DFT results

According to DFT (PBEsol), ordered Na1.25Li0.75O (P-43m) has a mean high-frequency relative permittivity of 3.096, a long-wavelength index of refraction (isotropic average) of 1.760 and a Δn (ne − no) of 0.000.
At the DFT (PBEsol) level, SnZrGe2O8 (C222) shows a mean high-frequency relative permittivity of 4.265 and a long-wavelength index of refraction (isotropic average) of 2.065.
At the DFT (PBEsol) level, LiNbO3-type zinc metastannate (R3c) (remark: doubtful) shows a mean high-frequency relative permittivity of 4.901 and a long-wavelength index of refraction (isotropic average) of 2.214.
At the DFT (PBEsol) level, Rb2ClF (P4/mmm) shows a mean high-frequency relative permittivity of 2.238, a long-wavelength index of refraction (isotropic average) of 1.496 and a Δn (ne − no) of -0.006.
At the DFT (PBEsol) level, In2Si2O7 (C2/m) shows a mean high-frequency relative permittivity of 3.469 and a long-wavelength index of refraction (isotropic average) of 1.863.
Measurements on CdGeP2 (I-42d) find an electronic permittivity of 9.85 (chalcopyrite) and a refractive index of 3.15 (chalcopyrite, at 10600 nm). According to DFT (PBEsol), cadmium germanium phosphide chalcopyrite (remark: doubtful) has a mean high-frequency relative permittivity of 12.87 and a long-wavelength index of refraction (isotropic average) of 3.588.
At the DFT (PBEsol) level, AlGa5P3As3 (Cm) (remark: doubtful) shows a mean high-frequency relative permittivity of 11.39 and a long-wavelength index of refraction (isotropic average) of 3.375.
According to DFT (PBEsol), SnCd2GeO6 (R3) (remark: doubtful) has a mean high-frequency relative permittivity of 5.280 and a long-wavelength index of refraction (isotropic average) of 2.298.
According to DFT (PBEsol), half-Heusler PtTiGe (remark: doubtful) has a mean high-frequency relative permittivity of 19.23 and a long-wavelength index of refraction (isotropic average) of 4.385.
Measurements on SrTiO3 (Pm-3m) find an electronic permittivity of 6.1 (from refractive index squared) and a refractive index of 2.41 (visible light). At the DFT (PBEsol) level, strontium titanate (P4mm) shows a mean high-frequency relative permittivity of 6.270 and a long-wavelength index of refraction (isotropic average) of 2.504.
At the DFT (PBE) level, ordered CsBr0.5Cl0.5 (P4/mmm) shows a mean high-frequency relative permittivity of 3.023, a long-wavelength index of refraction (isotropic average) of 1.739 and a Δn (ne − no) of 0.003.
At the DFT (PBE) level, InAlO3 (Imma) shows a mean high-frequency relative permittivity of 4.458.
According to DFT (PBE), Mg2CdZn3S3Se3 (P31m) has a mean high-frequency relative permittivity of 5.782.
According to DFT (PBEsol), CdZn2S3 (Cmc21) has a mean high-frequency relative permittivity of 6.098 and a long-wavelength index of refraction (isotropic average) of 2.470.
According to DFT (r2SCAN), TlCsO (P-1) has a mean high-frequency relative permittivity of 4.611 and a long-wavelength index of refraction (isotropic average) of 2.147.
According to DFT (PBEsol), Bi2SeS2 (Pnma) (remark: doubtful) has a mean high-frequency relative permittivity of 16.79 and a long-wavelength index of refraction (isotropic average) of 4.098.